MACE-MPA-0 (machine-learned potential) gives CdZn4O5 (I4/mmm) (-2% biaxial strain in the (001) plane) a strain energy of 5.350 meV per atom and an average in-plane stress (σxx + σyy)/2 (tensile > 0) of -4.169 GPa. PBEsol predicts that orthorhombic KAlO2 ((001)-plane biaxial strain: +1.6%) has a strain energy of 2.135 meV per atom and an average in-plane stress (σxx + σyy)/2 (tensile > 0) of 1.483 GPa. r2SCAN-L gives tetragonal In1 Sb2 Sn1 (P4/mmm) ((001)-plane biaxial strain: -3%) (remark: doubtful) a strain energy of 26.93 meV per atom. CHGNet 0.3.0 (machine-learned potential) gives rhombohedral Co2 Fe5 Pt1 (R3m) (+4.5% (0001) biaxial strain, out-of-plane dimension fixed) a strain energy of 44.75 meV per atom and an average in-plane stress (σxx + σyy)/2 (tensile > 0) of 12.96 GPa. PBEsol gives In3Al2P2N2As (Pm) (+2% uniaxial strain along [001]) a strain energy of 3.005 meV per atom and a σ (uniaxial, tension positive) of 2.552 GPa. MACE-MPA-0 (machine-learned potential) gives cubic Al12 Mn1 (Im-3) ((001)-plane biaxial strain: +1.5%) a strain energy of 2.767 meV per atom and an average in-plane stress (σxx + σyy)/2 (tensile > 0) of 1.838 GPa. PET-OMAD-S (machine-learned potential) predicts that rock-salt InTe (uniaxial strain ∥ [111]: -1.2%) has a strain energy of 0.468 meV per atom and a σ (uniaxial, tension positive) of -0.429 GPa. r2SCAN+D3(BJ) predicts that ZrSnTe4 (Cmc21) (+1.5% uniaxial strain along [010]) has a strain energy of 0.468 meV per atom and a σ (uniaxial, tension positive) of 0.335 GPa.